Au2P3 in C2/m
functional: HSE06 with spin-orbit coupling
narrowing of HSE06's band gap by spin-orbit coupling: 0.00 eV